crystal	space group	system	functional	remark	result	experiment
NiIrScMg	F-43m, No. 216	(110) facet, slab thickness = 8.8 Å	DFT (PBEsol)	-	surface energy 1.66 J m⁻²	-
L12 CrPt3	Pm-3m	(311) surface, 3.5 Å film	r2SCAN meta-GGA	-	work function 4.94 eV	-
ZrCa$_{6}$Se$_{8}$	Fm-3m, No. 225	Ca$_{\mathrm{i}}$[0], 30-atom supercell, elemental reference states	DFT-LDA	doubtful: it includes the strain energy of another functional's geometry	defect formation energy -2.03 eV	-
Ti$_{3}$SrO$_{7}$	P2$_{1}$/m, No. 11	-	MGGAC	-	hole effective mass (harmonic mean over directions) 2.387 mₑ	-
Cr$_{2}$W$_{3}$MoNb$_{2}$N$_{4}$	I4mm, No. 107	-	r2SCAN meta-GGA	-	DOS within ~0.4 eV of E$_{F}$ 0.399 states/eV per atom; spin polarisation near the Fermi level 11.35 %; maximum local spin moment 2.516 μ_B; energy relative to the composition-weighted average of NbMo$_{2}$CrN$_{2}$ and NbW$_{2}$CrN$_{2}$ in their P4mm forms -3.024 meV/atom	-
BiSb$_{2}$GaSe$_{6}$	-	Se$_{\mathrm{Sb}}$[0] (6-fold site) in a sheet, simulation box of 20 atoms	HSE06 hybrid DFT	-	calculated widest gap in the density of states around E$_{F}$ 0.510 eV; calculated electronic gap between occupied and empty levels 0.000 eV	-
BiIn	P4/nmm, No. 129	Y$_{\mathrm{In}}$, 1 in every 16 substituted	r2SCAN meta-GGA	doubtful: it relaxed to a cell whose proportions differ from the given one's by over 8%	DOS within ~0.4 eV of E$_{F}$ 0.339 states/eV per atom	-
In$_{4}$Pd$_{5}$Pt$_{4}$	P-1, No. 2	Pb$_{\mathrm{In}}$ (site 2 of 2), 1 in every 8 substituted	DFT (PBEsol)	-	DOS within ~0.4 eV of E$_{F}$ 0.458 states/eV per atom	-
In$_{2}$AlSc$_{2}$Y$_{3}$N$_{8}$	P2/m, No. 10	-	MACE-MPA-0 (machine-learned potential)	-	atomic volume 12.7 Å3/atom	-
Pd	R-3m	(0001) surface, 20.4 Å film	EAM (force field)	-	surface energy 1.21 J m⁻²	Pd (fcc, Fm-3m): mean surface energy 2.1 J/m²
Ru$_{2}$Cr	C2/m, No. 12	(001) facet, slab thickness = 6.0 Å	PET-OMat-S (machine-learned potential)	-	surface energy 2.89 J m⁻²	-
Nb$_{2}$Fe$_{2}$O$_{7}$	C2/m, No. 12	-	MVS	-	calculated VBM–CBM gap 0.41 eV	-
Al$_{3}$Ga$_{4}$CuLa$_{2}$	P-4m2, No. 115	-	r2SCAN meta-GGA	doubtful: the average over energy may be far from the value at the Fermi level itself, and can even change the other way	DOS within ~0.4 eV of E$_{F}$ 0.278 states/eV per atom	-
SrNiSi2	R3m	(11-20) surface, 5.8 Å film	HSE03	-	DOS within ~0.2 eV of E$_{F}$ 0.362 states/eV per atom	-
WMo3	Fm-3m	Fe substituting for Mo (next to 8 Mo), 1 in 24	SCAN+rVV10	doubtful: the moment doesn't fit the electron count, so bands are partly filled on this k-mesh	calculated electronic gap between occupied and empty levels 0.000 eV	-
Al$_{2}$Y$_{6}$C	Fm-3m, No. 225	(111) facet, slab thickness = 5.5 Å	HSE06 hybrid DFT	-	calculated VBM–CBM gap 0.00 eV	-
WTiO$_{5}$	Pmm2, No. 25	-	DFT (PBEsol)	-	ΔH$_{f}$ -2.47 eV per atom	-
GaMnGe	I4/mmm, No. 139	-	r2SCAN meta-GGA	-	atomic volume 15.8 Å3/atom	-
CuAg$_{2}$Mg	I4/mmm, No. 139	(100) facet, slab thickness = 10.0 Å	r2SCAN+D3(BJ)	-	DOS within ~0.2 eV of E$_{F}$ 0.326 states/eV per atom	-
Pt$_{2}$ZrSi$_{2}$	P4/nmm, No. 129	(100) facet, slab thickness = 7.8 Å	r2SCAN meta-GGA	-	surface energy 1.77 J m⁻²	-
AlAg$_{5}$	Cm, No. 8	Sn$_{\mathrm{Al}}$, 1 in every 6 substituted	r2SCAN meta-GGA	-	DOS within ~0.4 eV of E$_{F}$ 0.250 states/eV per atom	-
Co	P6/mmm, No. 191	(0001) facet, slab thickness = 8.8 Å	PET-OMat-S (machine-learned potential)	-	surface energy 2.70 J m⁻²	Co (Fm-3m): mean surface energy 2.282 J/m² (high temperature, near melting point)
BiScCa$_{2}$O$_{6}$	P2$_{1}$/c, No. 14	-	HSE06 hybrid DFT	-	unit-cell parameter a 5.563 Å; lattice parameter b 5.750 Å; lattice constant c 9.727 Å; density ρ 5.588 g/cm³; mean NN distance 2.134 Å; β (conventional cell) 124.8 deg	-
In$_{5}$BAs$_{6}$	Pm, No. 6	-	DFT (PBEsol)	-	reflectance at 589 nm 39.76 %; 589 nm refractive index 3.922; absorption index k at 589 nm 1.347; 193 nm refractive index 1.009; absorption index k at 193 nm 2.374	-
NiRuMo$_{2}$Si$_{2}$	R3m, No. 160	v$_{\mathrm{Si}}$[0] (10-fold site), 24-atom supercell, elemental reference states	HSE06 hybrid DFT	doubtful: it includes the strain energy of another functional's geometry	defect formation energy 3.24 eV	-
SnMgNa$_{2}$Se$_{4}$	I-4, No. 82	(100) facet, slab thickness = 6.9 Å	DFT (PBEsol)	-	surface energy 0.32 J m⁻²	-
AgCu$_{3}$Ni$_{6}$Ca$_{2}$	Imm2, No. 44	-	r2SCAN meta-GGA	-	density ρ 7.047 g/cm³; mean NN distance 2.500 Å; unit-cell parameter a 4.956 Å; lattice parameter b 8.091 Å; lattice constant c 8.589 Å; avg. distance from Cu to its 6 NNs 2.456 Å	-
LiSrBi	P4/nmm	(100) surface, 7.2 Å film	HSE06 hybrid DFT	-	IP 3.28 eV	-
Sn$_{6}$Rh$_{4}$La	I-42m, No. 121	(001) facet, slab thickness = 14.4 Å	rVV10	-	work function 4.75 eV	-
ReWTe$_{4}$	P-1, No. 2	two-dimensional (2D) nanosheet, 1 ML	r2SCAN+D3(BJ)	-	work function 4.47 eV	-
Al$_{5}$Ga$_{2}$InN$_{8}$	C222, No. 21	H$_{\mathrm{i}}$[0], simulation box of 32 atoms	HSE06 hybrid DFT	-	calculated widest gap in the density of states around E$_{F}$ 3.467 eV; calculated electronic gap between occupied and empty levels 0.000 eV	-
RuNbK$_{2}$O$_{6}$	Fm-3m, No. 225	C$_{\mathrm{i}}$[0], 30-atom supercell, elemental reference states	r2SCAN+rVV10	-	defect formation energy 2.70 eV	-